crystal, system, functional, remark, result
Ru substituting for Ni at the coincidence interface of NiAl(110) with bcc Ta(110), "one solute atom per 0.70 nm², matched at 2:3 surface cells, rotated by 0°, Ta strained by 0.1% and 0.1%", r²SCAN, "not checked against measurements; an idealized interface, with no sites tried inside the Ta", impurity segregation energy at the most favourable site with respect to a substitutional lattice site in bulk NiAl (negative = exothermic) -0.17 eV
Ta substituting for Ni at the Σ9 (221)[1-10] symmetric tilt grain boundary in CsCl-type NiAl, "substituting for Ni 2.8 Å from the boundary plane, one solute atom per 0.74 nm²", r²SCAN, not checked against measurements, segregation energy relative to a substitutional site in bulk NiAl (negative = favorable segregation) -0.36 eV
W-for-Al substitution at the NiAl(110)‖w-AlN(000-1) (N-terminated) coincidence interface, "one solute atom per 0.93 nm², matched at 8:11 surface cells, rotated by 12.4°, AlN strained by 3.7% and -2.7%", PBEsol, "not checked against measurements; an idealized interface, with no sites tried inside the AlN", impurity segregation energy at the most favourable site with respect to a substitutional lattice site in bulk NiAl (negative = exothermic) -0.43 eV
substitutional Ru (for Al) at the NiAl(110)‖BLG coincidence interface, "one solute atom per 1.04 nm², matched at 9:20 surface cells, rotated by 30°, graphene strained by 0.8% and -1.2%", RPBE+D4, "not checked against measurements; an idealized interface, with no sites tried inside the graphene", impurity segregation energy at the most favourable site with respect to a substitutional lattice site in bulk NiAl (negative = exothermic) 0.00 eV